First-principles data

Compound; Space group; System; Theory; Remark; ⁸⁹Y isotropic hyperfine coupling constant [MHz]; Y-89 axial HFCC b (A∥ = a_iso + 2b) [MHz]
cubic yttria; -; vanadium substituting for Y, charge -1, spin 3/2, on the Y site with 6 O at a mean 2.28 Å, about S6 symmetry, nucleus: Y with 6 O at 2.23 to 2.33 Å, 3.45 Å from the atom with the most spin, mean of 6 alike; PBEsol on HSE06 geometries; "hardly checked against measurements for such a metal; the isotropic part lacks core polarization"; -1.46; -0.09
monoclinic zirconium dioxide; P21/c, #14; V_O–Y_Zr pair, charge 0, spin 1/2, on the O site with 3 Zr at a mean 2.09 Å, about C1 symmetry, nucleus: Y with 6 O at 2.16 to 2.29 Å, part of the defect, 4.08 Å from the atom with the most spin; HSE; "hardly checked against measurements for such a metal; the isotropic part lacks core polarization"; -37.6; -3.94
HZO (HfZrO4); Pc, #7; Y_Zr–W_Hf pair, polar orthorhombic phase, Hf and Zr in alternate (001) planes, charge -1, spin 1, about C1 symmetry, nucleus: Y with 8 O at 2.18 to 3.06 Å, part of the defect, 3.74 Å from the atom with the most spin; PBEsol on HSE06 geometries; "hardly checked against measurements for such a metal; the isotropic part lacks core polarization"; -0.42; -0.11